Calculated properties

[DFT (r2SCAN)] PbMgCa(2 1 0) surface in Pnma: surface energy γ = 0.71 J m-2
[DFT (r2SCAN)] HgY2O4(1 0 0) surface in C2/m: surface energy γ = 0.64 J m-2
[DFT (r2SCAN)] Co2PrAs2(1 0 5) surface in I4/mmm: surface energy γ = 0.98 J m-2
[DFT (r2SCAN)] Mg2Si5N8(1 1 1) surface in P21 (remark: may be polar): surface energy γ = 2.18 J m-2